First-principles data

Calculations on [Mn(OH)<sub>3</sub>(H<sub>2</sub>O)<sub>2</sub>]- (solvent: water) (trigonal bipyramidal, sextet) with B3LYP-D4/C-PCM with 12 explicit outer waters yield a mean bond length from Mn to hydroxide of 2.079 Å, a mean bond length from Mn to water of 2.326 Å, a mean number of hydrogen bonds donated to the outer waters of 6 and a mean number of hydrogen bonds accepted from the outer waters of 7.